Simulation summary

Formula	Symmetry	Case	Functional	Vacuum work function [eV]
Hf2NbCN2	I4mm	(110) surface, 11.2 Å film	HSEsol	2.78